First-principles data

Calculations on an isolated system of one neutral carbon atom and one neutral tin atom (lowest-energy state found, with respect to the isolated atoms) with scalar-relativistic PBE0 (remark: not checked against measurements) yield an E_int at R = 1 Å of 48.98 eV, an E_int at R = 1.1 Å of 30.58 eV, an E_int at R = 1.2 Å of 18.53 eV, an E_int at R = 1.3 Å of 10.54 eV, an E_int at R = 1.4 Å of 5.295 eV and an E_int at R = 1.5 Å of 1.952 eV.

With scalar-relativistic ωB97M-V, we obtain for an isolated system of one neutral phosphorus atom and one neutral strontium atom (lowest-energy state found, with respect to the isolated atoms) (remark: not checked against measurements) an E_int at R = 1.8 Å of 4.436 eV, an E_int at R = 2 Å of 1.304 eV, an E_int at R = 2.2 Å of -0.170 eV and an E_int at R = 2.4 Å of -0.762 eV.

With scalar-relativistic LDA, we obtain for an isolated system of one neutral strontium atom and one neutral indium atom (lowest-energy state found, with respect to the isolated atoms) (remark: not checked against measurements) an E_int at R = 2.2 Å of 2.401 eV, an E_int at R = 2.4 Å of 0.801 eV, an E_int at R = 2.6 Å of 0.003 eV and an E_int at R = 2.8 Å of -0.434 eV.

With scalar-relativistic CCSD(T), we obtain for an isolated system of one neutral nitrogen atom and one neutral argon atom (lowest-energy state found, with respect to the isolated atoms) (remark: not checked against measurements) an E_int at R = 0.8 Å of 75.61 eV, an E_int at R = 0.9 Å of 44.24 eV, an E_int at R = 1 Å of 26.46 eV, an E_int at R = 1.1 Å of 16.41 eV, an E_int at R = 1.2 Å of 10.72 eV and an E_int at R = 1.3 Å of 7.471 eV.

With scalar-relativistic LDA, we obtain for an isolated system of one neutral fluorine atom and one neutral hafnium atom (lowest-energy state found, with respect to the isolated atoms) (remark: not checked against measurements) an E_int at R = 0.2 Å of 10143.9 eV, an E_int at R = 0.25 Å of 6200.1 eV, an E_int at R = 0.3 Å of 4009.5 eV, an E_int at R = 0.35 Å of 2662.8 eV, an E_int at R = 0.4 Å of 1825.0 eV and an E_int at R = 0.45 Å of 1291.0 eV.

Calculations on an isolated system of one neutral zirconium atom and one neutral gold atom (lowest-energy state found, with respect to the isolated atoms) with scalar-relativistic Hartree-Fock (remark: not checked against measurements) yield an E_int at R = 0.35 Å of 10643.8 eV, an E_int at R = 0.4 Å of 7326.1 eV, an E_int at R = 0.45 Å of 5125.4 eV, an E_int at R = 0.5 Å of 3636.5 eV, an E_int at R = 0.6 Å of 1973.6 eV and an E_int at R = 0.7 Å of 1150.6 eV.

Calculations on an isolated pair of neutral Ca and Sn atoms (lowest electronic state found, relative to the separate atoms) with scalar-relativistic LDA (remark: not checked against measurements) yield an E_int at R = 0.6 Å of 1005.5 eV, an E_int at R = 0.7 Å of 586.3 eV, an E_int at R = 0.8 Å of 360.6 eV, an E_int at R = 0.9 Å of 233.9 eV, an E_int at R = 1 Å of 157.2 eV and an E_int at R = 1.1 Å of 107.4 eV.

With scalar-relativistic ωB97M-V, we obtain for the P + P system (two neutral atoms in free space) (lowest-energy state found, with respect to the isolated atoms) (remark: not checked against measurements) an E_int at R = 0.4 Å of 1108.3 eV, an E_int at R = 0.45 Å of 812.2 eV, an E_int at R = 0.5 Å of 598.5 eV, an E_int at R = 0.6 Å of 342.9 eV, an E_int at R = 0.7 Å of 210.7 eV and an E_int at R = 0.8 Å of 136.5 eV.

Calculations on an isolated system of one neutral bromine atom and one neutral platinum atom (lowest-energy state found, with respect to the isolated atoms) with scalar-relativistic PBE0 (remark: not checked against measurements) yield an E_int at R = 0.8 Å of 579.4 eV, an E_int at R = 0.9 Å of 355.7 eV and an E_int at R = 1 Å of 220.0 eV.

With scalar-relativistic PBE0, we obtain for an isolated pair of neutral Ti and Bi atoms (lowest electronic state found, relative to the separate atoms) (remark: not checked against measurements) an E_int at R = 0.3 Å of 10218.4 eV, an E_int at R = 0.35 Å of 6838.7 eV, an E_int at R = 0.4 Å of 4687.6 eV, an E_int at R = 0.45 Å of 3322.6 eV, an E_int at R = 0.5 Å of 2426.4 eV and an E_int at R = 0.6 Å of 1355.9 eV.

Calculations on an isolated system of one neutral silicon atom and one neutral yttrium atom (lowest-energy state found, with respect to the isolated atoms) with scalar-relativistic Hartree-Fock (remark: not checked against measurements) yield an E_int at R = 1.1 Å of 78.81 eV, an E_int at R = 1.2 Å of 52.40 eV, an E_int at R = 1.3 Å of 34.70 eV, an E_int at R = 1.4 Å of 23.12 eV, an E_int at R = 1.5 Å of 15.53 eV and an E_int at R = 1.6 Å of 10.48 eV.

Calculations on an isolated system of one neutral neon atom and one neutral krypton atom (lowest-energy state found, with respect to the isolated atoms) with scalar-relativistic r2SCAN (remark: this method missed its lab check on noble gases' repulsion below 80 eV) yield an E_int at R = 0.45 Å of 1010.2 eV, an E_int at R = 0.5 Å of 756.5 eV, an E_int at R = 0.6 Å of 446.0 eV, an E_int at R = 0.7 Å of 264.8 eV, an E_int at R = 0.8 Å of 159.1 eV and an E_int at R = 0.9 Å of 99.12 eV.